Computed values

crystal & case & theory & remark & result \\
\hline
NH3 adsorbed on α-cristobalite SiO2(101) with 4.9 Si-CH3 per nm² & coverage 0.61 per nm², intact & r2SCAN+rVV10 & - & deformation energy of the surface 0.03 eV; deformation energy of the adsorbate 0.00 eV; interaction energy of the deformed adsorbate and surface -0.30 eV; nonlocal dispersion term of the adsorption energy -0.13 eV; zero-point energy change on adsorption 0.06 eV; highest harmonic wavenumber of the adsorbate 3582 cm-1 \\
amorphous InGaZnO4 & O atom (bonded to 2 In, 1 Ga and 1 Zn; 3.44 Å from the defect) at an O vacancy holding one H (charge -1; as H on metal; the missing O was bonded to 3 In and 1 Ga; nearest metals Ga at 1.5 Å, Zn at 1.9 Å, Ga at 2.2 Å, Zn at 3.2 Å and Ga at 3.3 Å) & HSE06 on r2SCAN geometries & such values missed their lab check; a learned potential made the glass; metals trap two of the electrons, and in HSE06 such forms are almost never as stable as charge +1 & quadrupole coupling C_Q of ¹⁷O 2.12 MHz \\
clean Ru(0001) & surface Ru atom (bonded to H and 9 Ru, and to 2 C of the adsorbate; 0.1 Å above the adsorbate-free surface's top heavy atom) beside intact adsorbed acetylacetone (enol), coverage 0.99 per nm² & RPBE ΔSCF on r2SCAN+rVV10 geometries & its lab check passed, but had no case like this & core-level Ru 3d5/2 binding energy (from the Fermi level, calibrated to one measured line) 279.71 eV; core-level Ru 3d5/2 binding-energy shift (relative to the substrate's own line) -0.28 eV \\
Si$_{2}$H$_{6}$ adsorbed on silicon (100)-(2×1) terminated with one H per dimer atom & coverage 0.85 per nm², intact & r2SCAN+rVV10 & - & shortest nonbonded distance from adsorbate Si to surface H 2.81 Å; largest change in Si-Si bond length on adsorption 0.014 Å; largest change in Si-H bond length on adsorption 0.004 Å \\